Calculated properties

Within r2SCAN, a selenium divacancy (v_{Se}–v_{Se}) in 2H-tungsten diselenide (2H, expt. lattice, 0 charge state) (remark: such values missed their lab check, which had only other elements) is found to have an initial-state W 4f BE shift vs. the perfect crystal (avg. of 3 atoms, 1.6 Å from defect center) of 0.02 eV, an initial-state Se 3d BE shift vs. the perfect crystal (avg. of 2 atoms, 3.5 Å from defect center) of 0.11 eV, an initial-state Se 3d BE shift vs. the perfect crystal (avg. of 10 atoms, 3.6 Å from defect center) of 0.11 eV and a Se 3d binding energy shift relative to defect-free bulk in the initial-state approximation (single atom 5.2 Å from the defect centre) of -0.02 eV.